Simulation summary

compound & case & method & remark & electronic energy of reaction [eV] & ΔG at 200 °C with each gas at 1 bar [eV] & ΔG at 300 °C with each gas at 1 bar [eV] & ΔG at 400 °C with each gas at 1 bar [eV] \\
\hline
reaction Ni(iPr-dad)2(g) + 3 Al(CH3)3(g) → NiAl3(s) + 6 CH3CCH(g) + 3/2 C2H2(g) + 4 HCN(g) + 14 H2(g) & iPr-dad: 1,4-diisopropyl-1,4-diazabutadiene & rev-vdW-DF2 & this method missed its lab check, putting depositions too far uphill & 25.16 & 7.81 & 4.90 & 1.96 \\
net deposition reaction MoBr4 (g) + 8 SiH2Cl2 (g) -> MoSi2 (s) + 4 SiCl4 (g) + 2 SiBr2 (g) + 8 H2 (g) & - & rev-vdW-DF2 & this method missed its lab check, putting depositions too far uphill & -1.33 & -3.67 & -4.08 & -4.50 \\
reaction CoH(PF3)4(g) + 3/2 SiH3Cl(g) → CoSi(s) + 1/2 SiHCl3(g) + 4 PF3(g) + 5/2 H2(g) & - & optB88-vdW//rev-vdW-DF2 & this method missed its lab check, putting depositions too far uphill & 0.82 & -2.54 & -3.17 & -3.79 \\
reaction [Al(N(CH3)2)3]2(g) + Cu(P(CH3)3)Cp(g) → CuAl(s) + AlCp(g) + P(CH3)3(g) + 6 CH3NCH2(g) + 3 H2(g) & - & optB88-vdW//rev-vdW-DF2 & this method missed its lab check, putting depositions too far uphill & 10.85 & 3.03 & 1.66 & 0.28 \\
rhodium growth via Rh(CH2CHCH2)3(gas) + 15/2 HCHO(gas) → Rh(solid) + 9/2 C2H4(gas) + 15/2 CO(gas) + 6 H2(gas) & - & r²SCAN+rVV10//rev-vdW-DF2 & this method missed its lab check, putting depositions too far uphill & 3.74 & -3.75 & -5.05 & -6.36 \\
the reaction MoO2F2(g) + 3 SiH4(g) → Mo(s) + SiF2(g) + 2 SiH3OH(g) + 2 H2(g) & - & r²SCAN+rVV10//rev-vdW-DF2 & this method missed its lab check, putting depositions too far uphill & -1.97 & -2.57 & -2.72 & -2.88 \\
the reaction Ti(CH3)2Cp2(g) + 2 SiH3N(CH3)2(g) → TiSi2(s) + 2 CH3NCH2(g) + 6 C2H4(g) & - & optB88-vdW//rev-vdW-DF2 & this method missed its lab check, putting depositions too far uphill & 3.87 & 0.11 & -0.67 & -1.43 \\
the reaction Al(CH3CH(CH2)CH3)3(g) + Ni(PF3)4(g) → NiAl(s) + 3 CH3C(CH2)CH3(g) + 4 PF3(g) + 3/2 H2(g) & - & rev-vdW-DF2 & this method missed its lab check, putting depositions too far uphill & 2.67 & -2.71 & -3.69 & -4.65 \\